- Ta2MoMn (P4/mmm), Zr substituting for Ta, 1 in 16: r2SCAN+SOC substitution energy 0.61 eV
- PbCdSn2Se4 (P2/m, no. 10), bromine on the selenium site (Br_Se) (next to 1 Cd, 2 Pb and 3 Sn), 1 in 16: vdW-DF3-opt2 (remark: doubtful: it includes the strain energy of another functional's geometry) substitution energy -0.15 eV
- Y2O2BrI (P4mm, no. 99), selenium on the bromine site (Se_Br), 1 in 4: rVV10 substitution energy 2.57 eV
- Al4N2PAs (P3m1, no. 156), silicon on the arsenic site (Si_As), 1 in 4: r2SCAN+SOC substitution energy 1.53 eV